Relaxed structures from a DFT study of interstitial B near the interface of amorphous Al2O3 on amorphous InGa3Zn2O8

They can include metastable forms and reference structures, such as a clean host or a free molecule. Learned potentials proposed many of the starting structures, and made any amorphous part.

A periodic cell (Al52BGa30In10O158Zn20, charge +1), relaxed in r2SCAN:
271
Lattice="11 0 0 0 11 0 0 0 25.3497" pbc="T T T"
Ga 7.998 3.639 0.058
O 7.827 9.329 0.194
O 0.268 9.882 0.305
In 2.575 3.92 0.484
Zn 7.209 0.152 0.6
Zn 3.591 0.616 0.638
O 5.602 7.232 0.724
Ga 9.543 9.086 0.948
Ga 5.668 5.32 0.985
Ga 3.494 7.353 0.978
O 3.782 5.475 1.099
O 6.005 3.152 1.155
O 8.078 5.536 1.175
O 1.548 7.729 1.205
In 0.191 6.171 1.438
B 9.258 5.021 1.511
O 9.256 3.594 1.588
O 3.104 2.243 1.671
O 3.289 10.055 1.693
O 0.292 0.941 1.798
Zn 0.162 2.827 1.761
Zn 1.428 9.737 1.908
O 8.903 10.578 2.134
O 6.125 0.298 2.202
O 1.185 4.324 2.352
O 9.812 7.876 2.407
Ga 6.018 2.064 2.614
O 3.913 7.812 2.792
O 5.938 5.52 2.866
Zn 8.376 6.574 3.098
Ga 10.215 0.332 3.207
O 7.198 8.044 3.171
Ga 5.586 7.286 3.392
Ga 3.859 9.835 3.421
Ga 2.864 1.998 3.459
In 7.257 10.055 3.503
Zn 8.808 3.616 3.579
O 0.393 9.847 3.623
O 7.407 2.333 3.789
O 0.934 6.655 3.794
O 4.691 2.532 3.888
Zn 4.779 4.559 3.972
Ga 10.759 8.092 3.987
O 2.887 0.319 4.096
Ga 1.374 4.74 4.137
O 10.014 1.949 4.237
Zn 2.77 7.13 4.327
O 5.391 9.761 4.428
O 8.693 5.263 4.465
O 1.844 2.891 4.665
O 3.137 5.225 4.775
O 8.75 10.702 4.901
O 2.912 8.902 5.047
Zn 1.623 10.389 5.144
Ga 8.298 1.502 5.231
O 5.119 7.23 5.207
Ga 5.426 2.409 5.636
O 10.062 7.979 5.65
O 5.92 4.193 5.669
O 0.536 4.664 5.835
Zn 10.71 2.877 5.933
O 6.625 1.089 6.04
Ga 4.565 8.857 6.001
In 7.766 4.97 6.395
Zn 4.761 5.846 6.417
O 8.76 2.818 6.509
In 2.431 3.829 6.632
Zn 10.755 6.301 6.608
In 9.17 9.58 6.712
O 0.537 10.292 6.676
O 4.021 2.399 6.808
O 4.522 10.446 7.019
O 7.13 9.178 7.205
O 1.385 7.032 7.426
Ga 6.302 10.794 7.386
O 0.951 2.421 7.488
O 9.247 5.697 7.56
O 6.285 6.054 7.638
Ga 0.877 8.716 7.736
Zn 1.508 0.535 7.821
O 3.659 5.07 7.796
O 4.204 8.061 7.835
O 8.915 0.251 8.102
Ga 4.473 1.911 8.521
In 8.078 2.195 8.522
O 10.15 8.796 8.459
O 6.165 1.167 8.677
Zn 2.898 6.709 8.726
Ga 3.861 9.795 8.726
In 6.198 7.84 8.789
O 7.151 4.019 8.919
Ga 5.448 4.841 8.94
O 2.003 9.591 8.85
O 3.179 0.735 8.953
Ga 0.39 2.735 9.265
Zn 8.817 5.123 9.335
O 9.667 3.225 9.567
O 5.531 9.723 9.621
O 4.559 3.3 9.711
O 0.266 0.882 9.765
O 1.646 3.966 9.815
Ga 9.611 10.94 9.825
Ga 9.537 7.898 9.925
O 4.89 6.304 9.974
O 7.811 7.306 9.966
Zn 1.923 0.057 10.405
O 10.085 6.237 10.439
Zn 6.339 0.232 10.58
O 8.225 1.019 10.574
O 2.109 6.951 10.598
Ga 3.108 3.361 10.836
O 9.818 9.474 10.988
In 0.789 5.405 11.211
O 3.051 9.791 11.264
O 2.474 1.765 11.508
In 9.188 2.603 11.703
Zn 7.887 6.333 11.748
Ga 4.475 6.376 11.774
Ga 2.22 8.304 11.882
O 5.332 1.043 12.028
O 3.53 4.703 12.043
O 0.035 3.544 12.062
O 8.202 4.461 12.102
O 6.115 6.92 12.405
Zn 3.707 0.162 12.499
O 10.307 1.057 12.809
Ga 1.083 1.557 12.768
Ga 9.884 9.126 12.851
O 3.519 7.49 12.96
O 8.535 7.853 12.97
O 0.663 8.357 12.987
O 0.69 5.673 13.304
O 1.991 0.047 13.445
Ga 6.194 1.887 13.379
Ga 6.77 8.263 13.53
O 8.039 2.125 13.603
O 5.995 3.699 13.639
O 6.587 10.059 13.741
Al 0.189 4.084 13.85
Zn 4.111 4.141 13.764
Al 7.838 4.109 13.802
O 1.397 2.791 14.029
Al 0.742 7.099 14.28
O 9.728 10.042 14.437
Ga 9.465 0.954 14.576
O 9.552 4.029 14.561
O 7.522 5.628 14.762
Al 3.778 7.528 14.799
O 4.225 5.726 14.995
O 5.532 1.382 15.088
O 5.789 7.636 15.069
O 3.422 9.329 15.069
Al 2.057 10.498 15.094
O 2.132 6.851 15.278
O 10.372 7.315 15.332
Al 6.499 10.865 15.279
O 3.329 3.457 15.506
Al 5.902 5.811 15.593
Al 8.803 6.527 15.693
Al 1.537 2.531 15.802
O 0.856 4.322 15.829
Al 2.563 5.162 15.848
O 8.085 0.4 15.888
O 10.584 1.922 15.879
O 2.358 0.97 16.013
Al 9.99 9.029 15.953
O 0.739 9.687 15.995
Al 4.839 2.721 16.144
O 8.295 8.241 16.058
Al 9.87 3.592 16.349
O 5.873 4.147 16.445
O 5.788 9.833 16.489
Al 6.627 8.238 16.71
Al 4.125 9.386 16.714
O 8.172 2.9 16.935
O 9.062 5.215 16.897
O 4.131 7.674 17.012
O 6.747 6.393 17.149
Al 7.389 4.453 17.327
Al 8.043 1.237 17.451
O 4.413 1.983 17.646
O 2.657 5.315 17.6
O 2.994 10.236 17.641
O 1.647 2.597 17.74
Al 1.247 9.672 17.718
Al 2.791 1.064 17.892
O 10.261 9.161 18.023
Al 2.948 6.996 18.126
O 10.431 3.514 18.163
O 1.498 8.002 18.173
O 6.623 0.641 18.319
Al 1.274 4.357 18.343
O 6.917 8.567 18.439
O 0.994 0.242 18.54
O 9.444 0.838 18.453
Al 0.011 1.823 18.474
O 0.23 5.789 18.555
Al 9.566 5.112 18.89
Al 7.337 6.869 18.898
Al 10.842 7.504 18.852
O 7.624 4.816 19.048
O 9.09 6.921 19.025
Al 5.239 1.59 19.197
Al 9.528 10.264 19.304
Al 6.46 10.09 19.363
O 3.509 0.982 19.65
O 4.812 9.382 19.662
O 3.525 6.802 19.769
O 6.078 2.949 20.106
O 1.894 4.241 20.091
O 6.052 6.46 20.065
O 0.511 1.904 20.199
O 8.042 10.068 20.206
Al 1.045 0.177 20.441
Al 6.299 4.725 20.483
O 5.828 0.503 20.629
O 9.919 4.794 20.614
O 0.263 7.652 20.58
Al 4.976 7.838 20.624
O 2.188 9.787 20.56
O 10.51 10.331 20.733
Al 3.855 10.518 20.651
Al 2.985 5.485 20.8
Al 1.22 3.054 21.266
O 4.425 4.606 21.382
Al 0.037 6.049 21.378
Al 6.673 1.88 21.461
Al 1.811 8.203 21.495
O 6.309 8.579 21.622
O 1.784 6.244 21.856
O 3.639 8.205 21.864
Al 7.696 9.531 21.862
O 8.351 2.32 22.032
O 7.351 4.861 21.97
O 1.062 0.397 22.243
O 2.649 2.498 22.238
Al 9.133 4.225 22.171
O 0.117 3.692 22.462
O 3.963 10.979 22.469
Al 4.142 3.373 22.611
Al 10.705 10.148 22.552
O 9.903 6.093 22.712
O 9.18 9.022 22.69
O 5.65 2.427 22.817
O 7.196 0.033 22.874
Al 2.506 0.861 23.028
O 0.893 8.816 23.026
Al 6.638 5.744 23.336
Al 8.525 1.222 23.429
O 5.087 6.429 23.375
Al 4.254 7.918 23.459
Al 5.444 10.785 23.456
Al 9.322 7.465 23.574
O 10.027 0.39 23.858
O 7.646 7.055 24.016
O 9.215 3.99 24.07
O 5.422 9.146 24.128
Al 0.002 3.939 24.178
O 3.991 3.353 24.391
O 6.467 4.492 24.648
O 2.938 8.003 24.625
O 2.12 0.578 24.694
Al 5.623 2.605 24.705
Al 1.099 8.367 24.785
O 5.251 0.814 24.908
O 7.665 1.841 24.889
O 1.025 5.097 25.013
O 10.313 7.7 25.027
Al 6.631 8.158 24.996
O 0.398 2.528 25.144
Al 0.39 0.712 25.227

A periodic cell (Al52BGa30In10O158Zn20, charge +1), relaxed in r2SCAN:
271
Lattice="11 0 0 0 11 0 0 0 25.3497" pbc="T T T"
O 7.902 9.319 0.217
In 2.513 3.91 0.272
O 0.358 10.036 0.252
O 9.3 5.456 0.377
Zn 7.419 0.197 0.672
Zn 3.613 0.796 0.669
O 5.735 7.133 0.746
Ga 9.651 9.165 0.933
Ga 5.553 5.189 0.989
Ga 3.555 7.384 0.954
O 3.693 5.488 1.082
O 5.763 3.164 1.153
O 1.675 7.944 1.212
B 8.645 5.728 1.391
In 0.34 6.388 1.437
Zn 10.896 3.015 1.583
O 8.917 3.097 1.583
O 0.278 1.13 1.681
O 2.946 2.402 1.659
O 3.348 10.235 1.718
Zn 1.484 9.927 1.881
O 8.96 10.589 2.127
O 6.249 0.374 2.202
O 9.939 7.852 2.347
O 0.525 4.568 2.477
Ga 6.027 2.131 2.621
O 3.996 7.903 2.722
O 5.923 5.491 2.849
Ga 10.255 0.495 3.103
Zn 8.341 6.508 3.23
Ga 5.625 7.288 3.327
O 7.259 8.05 3.336
Ga 2.788 2.098 3.442
Zn 8.683 3.735 3.372
Ga 3.863 9.95 3.444
In 7.27 10.083 3.537
O 0.381 9.977 3.569
O 0.998 6.812 3.783
O 7.271 2.485 3.924
O 4.628 2.567 3.861
Zn 4.712 4.591 3.968
Ga 10.791 8.212 3.974
O 2.836 0.425 4.098
O 9.956 1.968 4.228
Ga 1.227 4.868 4.15
Zn 2.857 7.193 4.284
O 5.392 9.861 4.448
O 1.723 3 4.597
O 8.729 5.207 4.563
O 3.058 5.259 4.706
O 8.672 10.745 4.95
O 2.913 8.993 4.986
O 5.026 7.264 5.133
Zn 1.595 10.46 5.136
Ga 8.289 1.572 5.219
Ga 5.427 2.468 5.587
O 10.043 8.045 5.608
O 5.858 4.268 5.673
Zn 10.686 2.946 5.871
O 0.502 4.75 5.881
Ga 4.551 8.906 5.98
O 6.621 1.177 6.101
In 7.746 4.941 6.445
Zn 4.756 5.907 6.403
O 8.766 2.852 6.533
In 2.406 3.882 6.587
Zn 10.699 6.375 6.627
In 9.119 9.604 6.703
O 0.542 10.332 6.684
O 3.995 2.439 6.762
O 4.488 10.49 7.016
O 7.078 9.204 7.206
O 1.345 7.087 7.435
Ga 6.275 10.835 7.362
O 0.926 2.47 7.457
O 9.186 5.812 7.588
O 6.258 6.1 7.633
Zn 1.495 0.598 7.804
O 3.634 5.115 7.767
O 4.182 8.091 7.792
Ga 0.858 8.773 7.751
O 8.884 0.257 8.1
Ga 4.442 1.938 8.473
In 8.038 2.187 8.498
O 10.118 8.841 8.458
O 6.12 1.166 8.703
Zn 2.874 6.749 8.7
Ga 3.837 9.819 8.709
O 7.119 4.034 8.835
In 6.173 7.866 8.794
O 3.14 0.778 8.943
Ga 5.407 4.868 8.904
O 1.994 9.599 8.89
Ga 0.356 2.756 9.237
Zn 8.807 5.116 9.323
O 9.624 3.229 9.545
O 5.468 9.714 9.648
O 0.245 0.902 9.746
O 4.532 3.32 9.678
O 1.633 3.968 9.801
Ga 9.602 10.93 9.804
Ga 9.508 7.905 9.907
O 4.867 6.323 9.965
O 7.779 7.34 9.988
Zn 1.905 0.082 10.407
O 10.057 6.246 10.443
Zn 6.298 0.23 10.575
O 8.203 0.996 10.569
O 2.103 6.97 10.59
Ga 3.095 3.358 10.823
O 9.822 9.472 10.986
In 0.789 5.428 11.163
O 3.012 9.819 11.304
O 2.466 1.779 11.547
In 9.152 2.564 11.678
Zn 7.89 6.316 11.742
Ga 4.474 6.369 11.77
Ga 2.223 8.306 11.891
O 0.002 3.533 11.968
O 3.528 4.695 12.036
O 5.321 1.029 12.051
O 8.209 4.44 12.118
O 6.116 6.885 12.417
Zn 3.695 0.158 12.535
O 10.312 1.08 12.83
Ga 1.094 1.558 12.819
Ga 9.883 9.098 12.838
O 3.52 7.476 12.966
O 8.536 7.827 12.971
O 0.664 8.331 12.992
O 0.663 5.64 13.278
Ga 6.194 1.861 13.397
O 1.979 0.058 13.496
Ga 6.773 8.234 13.534
O 8.041 2.11 13.618
O 5.996 3.673 13.654
Al 0.083 4.054 13.686
Zn 4.117 4.134 13.755
Al 7.834 4.082 13.817
O 6.595 10.03 13.757
O 1.31 2.854 14.071
Al 0.741 7.056 14.266
O 9.744 10.017 14.425
Ga 9.468 0.934 14.589
O 9.568 4.028 14.579
O 7.526 5.591 14.782
Al 3.779 7.497 14.814
O 4.241 5.699 15.003
O 5.541 1.351 15.103
O 5.811 7.606 15.082
O 3.408 9.304 15.066
Al 2.033 10.462 15.134
O 2.128 6.79 15.26
O 10.374 7.27 15.317
Al 6.511 10.837 15.296
O 3.324 3.424 15.491
Al 5.911 5.777 15.617
Al 8.816 6.477 15.711
Al 1.486 2.504 15.841
O 8.104 0.355 15.903
O 10.578 1.898 15.888
Al 2.588 5.124 15.866
Al 9.992 8.981 15.925
O 2.323 0.947 16.026
O 0.716 9.639 16.039
Al 4.831 2.69 16.148
O 0.884 4.276 16.116
O 8.316 8.203 16.072
Al 9.899 3.573 16.387
O 5.873 4.111 16.474
O 5.791 9.803 16.503
Al 6.643 8.208 16.715
Al 4.122 9.368 16.708
O 8.183 2.858 16.922
O 9.069 5.179 16.922
O 4.127 7.652 16.974
O 6.764 6.359 17.171
Al 7.408 4.402 17.344
Al 8.074 1.203 17.465
O 4.388 1.916 17.629
O 2.728 5.311 17.605
O 2.958 10.181 17.628
O 1.636 2.522 17.796
Al 1.207 9.602 17.776
Al 2.759 1.004 17.9
Al 2.977 6.984 18.125
O 10.292 9.095 18.129
O 10.39 3.454 18.235
Al 1.284 4.34 18.224
O 1.502 7.939 18.245
O 6.644 0.607 18.322
O 6.974 8.537 18.437
O 9.46 0.806 18.492
O 0.99 0.195 18.592
Al 0.025 1.8 18.56
O 0.224 5.717 18.616
Al 7.369 6.839 18.904
Al 9.579 5.038 18.987
Al 10.86 7.42 18.983
O 7.636 4.718 19.078
O 9.1 6.84 19.117
Al 5.21 1.517 19.163
Al 9.566 10.236 19.35
Al 6.498 10.047 19.355
O 3.495 0.897 19.649
O 4.853 9.325 19.624
O 3.609 6.804 19.739
O 2.003 4.242 20
O 6.086 6.413 20.045
O 6.026 2.875 20.085
O 8.068 10.043 20.234
O 0.567 1.892 20.279
Al 1.109 0.14 20.473
Al 6.238 4.675 20.452
O 5.787 0.411 20.6
Al 5.031 7.801 20.596
O 2.216 9.715 20.576
Al 3.067 5.479 20.738
O 0.285 7.466 20.714
Al 3.898 10.43 20.663
O 9.872 4.705 20.762
O 10.554 10.318 20.777
Al 1.453 3.05 21.205
O 4.499 4.603 21.334
Al 6.598 1.767 21.407
Al 1.866 8.132 21.525
Al 0.24 5.788 21.575
O 6.38 8.486 21.615
O 8.305 2.159 21.838
O 2.002 6.271 21.882
O 3.743 8.209 21.855
Al 7.746 9.459 21.881
Al 8.855 3.91 21.968
O 7.285 4.786 21.968
O 2.848 2.411 22.149
O 1.148 0.371 22.273
O 0.701 4.057 22.396
O 4.031 10.897 22.495
Al 4.248 3.382 22.581
Al 10.77 10.15 22.577
O 9.255 8.992 22.718
O 5.732 2.423 22.81
O 7.207 10.972 22.862
Al 2.614 0.844 23.01
O 0.972 8.832 23.04
O 10.284 6.025 23.063
Al 8.517 1.193 23.358
Al 6.734 5.712 23.394
Al 4.356 7.869 23.436
O 5.17 6.359 23.451
Al 5.481 10.733 23.525
Al 9.485 7.457 23.626
O 9.32 3.674 23.7
O 10.057 0.467 23.816
Al 0.005 4.375 23.976
O 7.77 7.045 23.998
O 5.514 9.084 24.151
O 4.113 3.463 24.345
O 3.039 8.023 24.601
O 2.178 0.776 24.683
Al 5.717 2.582 24.713
O 7.624 1.824 24.796
O 6.736 4.495 24.766
Al 1.223 8.496 24.791
O 5.231 0.829 24.899
O 0.465 2.815 25.011
Al 6.729 8.12 25.017
O 1.056 5.317 25.096
O 10.442 7.82 25.081
Al 0.439 0.916 25.153
Ga 8.325 3.547 25.275

A periodic cell (Al52BGa30In10O158Zn20, charge +3), relaxed in r2SCAN:
271
Lattice="11 0 0 0 11 0 0 0 25.3497" pbc="T T T"
Ga 8.362 3.773 0.047
O 7.797 9.374 0.306
In 2.458 3.807 0.416
O 9.095 5.577 0.44
O 0.11 10.007 0.525
Zn 7.372 0.26 0.724
Zn 3.656 0.625 0.692
Ga 5.505 5.159 0.934
O 5.918 7.091 0.99
Ga 3.219 7.305 1.017
O 3.658 5.479 1.093
O 1.427 7.801 1.055
Ga 9.489 9.153 1.121
O 5.654 3.172 1.18
In 0.085 6.232 1.318
O 3.101 10.063 1.646
O 2.917 2.196 1.661
O 0.079 1.17 1.794
O 8.732 3.339 1.759
O 6.083 0.379 2.183
O 8.788 10.618 2.224
Zn 1.36 10.658 2.16
Zn 10.516 2.948 2.384
O 9.863 7.765 2.404
O 0.631 4.5 2.451
Ga 5.902 2.122 2.628
O 3.963 7.832 2.671
O 6.041 5.336 2.824
Ga 5.716 7.225 3.009
Zn 7.874 4.296 3.21
O 7.234 8.156 3.34
Ga 10.017 0.371 3.36
Ga 3.736 9.778 3.358
Ga 2.762 2.088 3.482
In 7.106 10.185 3.611
O 0.272 9.988 3.696
O 1.092 6.788 3.803
O 2.621 0.328 3.892
O 4.552 2.555 3.903
O 7.169 2.561 3.891
Ga 10.931 8.174 3.887
Zn 4.757 4.612 4.027
Ga 1.25 4.875 4.149
O 9.978 2.027 4.228
Zn 8.506 7.118 4.219
Zn 2.955 7.12 4.34
O 5.231 9.932 4.408
O 1.681 2.971 4.616
O 8.535 5.319 4.645
O 3.077 5.183 4.736
O 8.685 10.866 4.901
O 5.023 7.255 5.004
O 2.858 8.961 4.966
Ga 8.245 1.736 5.162
Zn 1.594 10.442 5.213
O 9.868 8.006 5.421
Ga 5.385 2.46 5.615
O 5.834 4.252 5.716
Zn 10.673 2.97 5.908
O 0.495 4.761 5.87
Ga 4.538 8.899 5.928
O 6.607 1.161 6.027
Zn 4.762 5.984 6.387
O 8.751 2.876 6.554
In 2.4 3.888 6.606
In 7.705 4.912 6.571
Zn 10.715 6.357 6.69
In 9.166 9.675 6.689
O 0.478 10.297 6.703
O 3.953 2.418 6.774
O 4.474 10.494 6.969
O 7.106 9.242 7.118
Ga 6.256 10.846 7.332
O 1.378 7.096 7.367
O 0.911 2.476 7.478
O 9.198 5.823 7.624
O 6.242 6.147 7.629
O 3.652 5.137 7.749
O 4.181 8.103 7.748
Ga 0.862 8.747 7.798
Zn 1.423 0.589 7.867
O 8.932 0.262 8.138
O 10.097 8.724 8.375
Ga 4.436 1.954 8.487
In 8.046 2.186 8.521
O 6.126 1.19 8.66
Zn 2.893 6.751 8.704
Ga 3.83 9.846 8.668
O 7.113 4.059 8.766
In 6.179 7.902 8.777
O 3.15 0.777 8.945
Ga 5.383 4.896 8.891
O 1.984 9.639 8.874
Ga 0.361 2.787 9.267
Zn 8.822 5.121 9.364
O 9.618 3.242 9.559
O 5.484 9.756 9.576
O 4.537 3.343 9.679
O 0.267 0.925 9.766
O 1.639 4.006 9.799
Ga 9.486 7.914 9.892
Ga 9.607 10.982 9.865
O 4.847 6.354 9.955
O 7.757 7.367 9.99
Zn 1.947 0.123 10.44
O 10.027 6.269 10.489
O 2.052 7.013 10.544
Zn 6.288 0.248 10.561
O 8.19 1.031 10.581
Ga 3.099 3.389 10.829
O 9.844 9.479 10.958
In 0.783 5.46 11.174
O 3.043 9.821 11.288
O 2.476 1.81 11.551
In 9.157 2.587 11.704
Zn 7.913 6.335 11.754
Ga 4.505 6.374 11.772
Ga 2.224 8.319 11.869
O 5.336 1.035 12.049
O 0.007 3.56 11.966
O 3.543 4.717 12.037
O 8.202 4.451 12.124
O 6.133 6.893 12.428
Zn 3.727 0.144 12.545
O 10.326 1.092 12.82
Ga 1.11 1.572 12.825
Ga 9.9 9.105 12.827
O 3.516 7.475 12.941
O 8.545 7.849 12.964
O 0.678 8.345 12.991
O 0.689 5.654 13.29
Ga 6.205 1.862 13.406
O 2 0.064 13.478
Ga 6.786 8.246 13.546
O 8.053 2.119 13.633
O 6 3.673 13.666
Al 0.09 4.073 13.686
Zn 4.121 4.13 13.754
Al 7.835 4.093 13.827
O 6.584 10.038 13.771
O 1.309 2.868 14.079
Al 0.758 7.074 14.277
O 9.737 10.031 14.41
Ga 9.473 0.944 14.588
O 9.578 4.053 14.589
O 7.53 5.598 14.796
Al 3.787 7.492 14.771
O 4.243 5.701 14.999
O 5.548 1.354 15.111
O 5.8 7.611 15.088
O 3.412 9.289 15.064
Al 2.041 10.461 15.113
O 2.144 6.802 15.282
O 10.379 7.281 15.317
Al 6.517 10.841 15.31
O 3.329 3.425 15.496
Al 5.91 5.779 15.62
Al 8.828 6.479 15.714
Al 1.492 2.503 15.844
O 8.112 0.362 15.913
O 10.58 1.908 15.891
Al 2.604 5.123 15.876
Al 9.979 8.993 15.907
O 2.333 0.939 16.017
O 0.714 9.644 16.011
Al 4.84 2.695 16.15
O 0.899 4.283 16.148
O 8.309 8.204 16.065
Al 9.91 3.586 16.396
O 5.876 4.118 16.485
O 5.8 9.809 16.528
Al 6.639 8.202 16.721
Al 4.129 9.358 16.697
O 8.194 2.881 16.939
O 9.087 5.196 16.947
O 4.166 7.659 17.044
O 6.769 6.358 17.177
Al 7.411 4.422 17.35
Al 8.089 1.223 17.463
O 4.393 1.925 17.637
O 2.751 5.305 17.626
O 2.979 10.173 17.636
Al 1.203 9.61 17.735
O 1.64 2.505 17.791
Al 2.771 0.999 17.886
Al 2.948 6.989 18.102
O 10.282 9.102 18.123
Al 1.289 4.322 18.221
O 1.482 7.951 18.22
O 6.651 0.639 18.333
O 10.408 3.458 18.252
O 6.987 8.531 18.447
O 9.467 0.813 18.495
O 1.008 0.178 18.576
Al 0.036 1.791 18.563
O 0.256 5.713 18.682
Al 7.366 6.822 18.907
Al 9.594 5.039 19.005
Al 10.848 7.431 18.98
O 7.623 4.757 19.096
O 9.106 6.845 19.145
Al 5.216 1.554 19.172
Al 6.526 10.073 19.301
Al 9.57 10.246 19.349
O 3.489 0.916 19.661
O 4.935 9.321 19.735
O 3.359 6.9 19.825
O 2.065 4.144 19.995
O 5.994 6.403 20.01
O 6.033 2.897 20.116
O 8.054 10.071 20.237
O 0.589 1.844 20.275
Al 1.165 0.09 20.437
Al 6.256 4.678 20.474
O 5.769 0.447 20.622
O 2.313 9.678 20.572
Al 3.079 5.387 20.737
O 0.381 7.497 20.705
Al 5.165 7.837 20.706
Al 3.966 10.497 20.682
O 9.857 4.713 20.777
O 10.586 10.326 20.756
Al 2.172 7.899 21.05
Al 1.479 2.976 21.211
Al 6.6 1.788 21.449
O 4.515 4.608 21.421
Al 0.247 5.757 21.585
O 6.509 8.363 21.751
O 8.293 2.229 21.915
O 2.017 6.185 21.873
O 3.832 8.114 21.903
Al 7.755 9.511 21.893
Al 8.879 3.971 22.036
O 7.285 4.842 22.011
O 1.178 0.346 22.247
O 2.821 2.351 22.265
O 0.655 4.005 22.354
O 4.032 10.863 22.539
Al 10.736 10.329 22.576
Al 4.213 3.356 22.655
O 9.271 9.154 22.679
O 7.192 0.035 22.873
O 5.717 2.429 22.851
O 10.24 6.212 22.956
Al 2.584 0.744 23.109
Al 10.275 7.868 23.324
Al 8.475 1.283 23.448
Al 6.671 5.689 23.441
O 0.679 8.942 23.438
Al 4.351 7.926 23.53
Al 5.499 10.761 23.552
O 5.182 6.438 23.728
O 9.378 3.683 23.79
O 10.027 0.539 23.857
Al 0.155 3.961 24.012
O 5.548 9.117 24.19
O 7.75 6.908 24.265
O 4.077 3.46 24.412
O 2.042 0.127 24.73
O 3.126 8.241 24.73
Al 5.726 2.611 24.755
O 6.675 4.454 24.772
O 5.187 0.85 24.909
O 7.618 1.903 24.899
O 0.769 2.516 24.853
B 8.896 6.649 25.014
Al 1.542 9.109 25.034
O 0.949 5.105 25.091
O 9.828 7.677 25.091
Al 6.662 8.145 25.142
Al 0.306 0.833 25.253
